| Crystal | System | Functional | Remark | Result |
|---|---|---|---|---|
| Pca2_1 HfO2 (111) slab in vacuum (3 cation layers) | bulk polarization along c, pristine surfaces | r2SCAN+rVV10 | not checked against measurements | mean bond length of O bound to 2 cations (at the polarization's negative face) 1.98 Å; mean Bader charge of O bound to 2 cations (at the polarization's negative face) -1.25 e; mean bond length of O bound to 3 cations (at the polarization's negative face) 2.13 Å; mean Bader charge of O bound to 3 cations (at the polarization's negative face) -1.33 e; mean bond length of O bound to 4 cations (at the polarization's negative face) 2.19 Å; mean Bader charge of O bound to 4 cations (at the polarization's negative face) -1.33 e |
| Pca2_1 Hf0.5Zr0.5O2 (110) slab in vacuum (8 cation layers) | clean slab, biaxial strain of -3%, polar axis along c, alternating Hf/Zr layers | r2SCAN+rVV10 | not checked against measurements; it may have no barrier to the lower form; only metastable | mean bond length of O bound to 2 cations (at the surface) 2.01 Å; mean Bader charge of O bound to 2 cations (at the surface) -1.27 e; mean bond length of O bound to 3 cations (at the surface) 2.08 Å; mean Bader charge of O bound to 3 cations (at the surface) -1.30 e |
| free-standing (111) slab of nonpolar orthorhombic (Pbcn) ZrO2 with 2 cation layers | bare slab, Miller indices for a 5.0 × 5.6 × 5.2 Å cell | r2SCAN+rVV10 | not checked against measurements; the Pbcn crystal isn't quite a minimum; it may have no barrier to the lower form; only metastable | mean bond length of O bound to 2 cations (at the surface) 1.99 Å; mean Bader charge of O bound to 2 cations (at the surface) -1.27 e; mean bond length of O bound to 3 cations (at the surface) 2.14 Å; mean Bader charge of O bound to 3 cations (at the surface) -1.35 e |